DFT-LDA run on Ag2PbBr4 (C2/m) finished: hole effective mass m_h* harmonically averaged over directions = 1.720 m_e
r2SCAN+D3(BJ) run on H4Hg2N2BrCl (Pmm2) (remark: doubtful) finished: hole effective mass m_h* harmonically averaged over directions = 0.828 m_e
vdW-DF2 run on Al3In2As2Sb3 (Cm) finished: hole effective mass m_h* harmonically averaged over directions = 0.084 m_e
r2SCAN+D3(BJ)-ATM run on SnAu2F8 (P-1), two-dimensional (2D) nanosheet, 1-layer-thick film (remark: doubtful) finished: hole effective mass m_h* harmonically averaged over directions = 6.223 m_e
r²SCAN run on Cs4Sb2O5 (Cm) finished: hole effective mass m_h* harmonically averaged over directions = 1.981 m_e
r²SCAN run on MgCdSSe (Cm) finished: hole effective mass m_h* harmonically averaged over directions = 0.521 m_e
N12 run on Mg2Zn3S4Te (R3m) finished: hole effective mass m_h* harmonically averaged over directions = 0.395 m_e
r²SCAN run on Cs3RbSc4S8 (R3m) (remark: doubtful) finished: hole effective mass m_h* harmonically averaged over directions = 0.600 m_e
r²SCAN run on Sn11Si (C2) finished: hole effective mass m_h* harmonically averaged over directions = 0.128 m_e, median ħω of optical transitions = 1.804 eV
WC run on Sn2HfF8 (C2/m) finished: hole effective mass m_h* harmonically averaged over directions = 1.028 m_e
TASK run on CsLi5Bi2 (P3m1) finished: hole effective mass m_h* harmonically averaged over directions = 0.512 m_e
GGA-PBEsol run on K2Mg2AsBi (P4mm) (remark: doubtful) finished: hole effective mass m_h* harmonically averaged over directions = 0.482 m_e
r²SCAN run on Ca2La2AlGaS8 (Pm) finished: hole effective mass m_h* harmonically averaged over directions = 0.644 m_e
GGA-PBEsol run on BiSbV2O8 (I-4) finished: hole effective mass m_h* harmonically averaged over directions = 1.171 m_e, maximum zone-centre vibrational frequency of the computational cell = 791.5 cm-1
SCAN+rVV10 run on BeZn3Te3S (R3m) (remark: doubtful: the cell isn't fully relaxed) finished: hole effective mass m_h* harmonically averaged over directions = 0.329 m_e, energy of mixing ΔE_mix (reference states: BeZn3Te4 and BeZn3S4, both in space group P-43m) = 51.06 meV per atom
optB88-vdW run on Hf2PtSe4Te2 (Cm) (remark: doubtful: the gap is so narrow that the bands may be inverted) finished: hole effective mass m_h* harmonically averaged over directions = 0.252 m_e
r2SCAN+D3(BJ) run on BaAgAuF12 (Pmm2) (remark: doubtful) finished: hole effective mass m_h* harmonically averaged over directions = 5.489 m_e
vdW-DF3-opt1 run on K6H4ClF (C2/m) (remark: doubtful) finished: hole effective mass m_h* harmonically averaged over directions = 2.745 m_e
TASK run on BaCaPb (P4/nmm) (remark: doubtful) finished: hole effective mass m_h* harmonically averaged over directions = 0.627 m_e
MGGAC run on SrPbHf2O6 (Cm) finished: hole effective mass m_h* harmonically averaged over directions = 1.652 m_e
WC run on ThTlAuS3 (Cmcm) finished: hole effective mass m_h* harmonically averaged over directions = 0.829 m_e
mBEEF run on Zr2SSe3 (Pmn21) finished: hole effective mass m_h* harmonically averaged over directions = 0.329 m_e
DFT-LDA run on Mg2AlGa3O8 (R-3m) finished: hole effective mass m_h* harmonically averaged over directions = 1.422 m_e
rMGGAC run on Rb2PdBrCl2I (Amm2) (remark: doubtful) finished: hole effective mass m_h* harmonically averaged over directions = 2.437 m_e